Calculations on zinc-blende Ge₀.₅Si₀.₅ with r2SCAN+rVV10 yield a CB to CB+1 separation ΔE at the CBM k-point of 0.73 eV, a closest approach in energy of the top valence band to the next lower band around the VBM of 0.00 eV, a minimum eigenvalue of the hole effective-mass tensor of 0.25 m₀, a maximum eigenvalue of the hole effective-mass tensor of 0.25 m₀, an abs(Ev↑ − Ev↓) of 0.00 eV and a separation ΔE between the top valence band and the next lower band at the hole band edge of 0.00 eV.

Calculations on chalcopyrite AuInSe₂ with DFT (r2SCAN) yield a volume of 27.6 Å^3/atom.

Calculations on PbCu16Cd7Si8Se24S8 (Cm) with r2SCANh yield a net magnetization of 0.00 μB per atom.

With hybrid DFT (HSE06), we obtain for double perovskite Ca₂InO₆Ta a HSE06 conduction-band complexity factor of 1.1, a smallest principal electron effective mass (HSE06) of 0.69 m₀, a HSE06 electron effective mass along the heaviest direction of 1.07 m₀, a smallest HSE06 direct gap between the first and second conduction bands near the band edge of 0.09 eV, an assured n-type complexity factor calculated with the HSE06 hybrid functional of 1 and an assured conduction-band density of states effective mass at the HSE06 level of 0.79 m₀.

Calculations on monoclinic C₆H₁₄O₄N₄S (#15) with hybrid DFT (HSE06) yield a calculated E_gap of 6.43 eV.

With DFT (r2SCAN), we obtain for a (001)-oriented surface of tetragonal Hf₂Si₂Ti (#127) a r2SCAN molecular adsorption energy of H₂O of -1.08 eV.

Calculations on Dy3InSe2 (P-3m1) (elements: metals) with r2SCAN+rVV10 yield a lowest antisite pair formation energy of 3.17 eV.

Calculations on Nb3Te (Pm-3n) with DFT (LDA) yield a ΔHf of -0.24 eV/atom.